According to hybrid DFT (HSE06), a neutral missing Au atom in Ba2AuCu (Amm2) (24-atom cell) has a density of states within about 0.4 eV of the Fermi energy of 0.637 states/eV per atom.

According to DFT (r2SCAN), a neutral Cu-on-In antisite defect in copper indium telluride (CuInTe2) (R3m) (28-atom cell) has a density of states within about 0.4 eV of the Fermi energy of 0.264 states/eV per atom.

At the HISS level, a neutral missing Sc atom in ScZn2 (P-62m) (27-atom cell) shows a density of states within about 0.4 eV of the Fermi energy of 0.427 states/eV per atom.

At the hybrid DFT (HSE06) level, Mo2GeSi3 (P4mm) shows a density of states within about 0.4 eV of the Fermi energy of 0.063 states/eV per atom.

At the DFT (r2SCAN) level, O substituting for P in SrPdP (I41md) (1 in 10) shows a density of states within about 0.4 eV of the Fermi energy of 0.404 states/eV per atom.

At the HISS level, Ca6Zn5Ga (Cmmm) shows a density of states within about 0.4 eV of the Fermi energy of 0.473 states/eV per atom.

According to HISS, Ta3Nb4Co6 (R-3m) has a density of states within about 0.4 eV of the Fermi energy of 0.636 states/eV per atom.

At the hybrid DFT (HSE06) level, P-site Sb in Nb5Ni4P4 (P-1) (1 in 8) shows a density of states within about 0.4 eV of the Fermi energy of 0.309 states/eV per atom.